- a-Al2O3/a-InGaZnO4 stack, O atom (bonded to 1 Zn at 1.93 Å and 3 In at 2.15 to 2.21 Å; 2.5 Å from the defect's centre; 3.1 Å into the amorphous InGaZnO4 from the interface) at an O vacancy with added NH (charge 0; 1.2 Å into the amorphous InGaZnO4 from the interface) in a stack: r²SCAN ΔSCF on HSE06 geometries (remark: atoms' shifts narrowly missed their lab check; one small model of the interface) core-level O 1s binding-energy shift (relative to the same atom without the defect) -0.13 eV
- amorphous Al2O3 with 7.2 OH/nm², reaction O-H* + MoO2Cl2 → O-MoO2Cl* + HCl at a full inhibitor layer of 1,2-ethanedithiol (bound by ethanedithiol + OH* → C2H5S2* + H2O; 2.7 per nm²), cell footprint 1.11 nm², gas pressure set to 10 Pa: transition-state theory on optB88-vdW//r²SCAN+rVV10 (remark: not checked against measurements; one patch of a glass that a learned potential made; the slab has a lower form; with estimated vibrations) log10 of the rate constant of the reaction from the adsorbed state in s⁻¹ (400 °C) 2.1